orthorhombic CaAgTlIn (Pmma), pair: In Tl | a learned potential, in random cells that it relaxed and DFT didn't | E_ord (MLIP energies, cells relaxed with the MLIP and not DFT) 0.0 meV/atom
hexagonal ordered Cd₀.₀₆₂₅Zn₀.₉₃₇₅ (P6̄m2), pair: Cd Zn | a learned potential, in random cells that it relaxed and DFT didn't | E_ord (MLIP energies, cells relaxed with the MLIP and not DFT) -3 meV/atom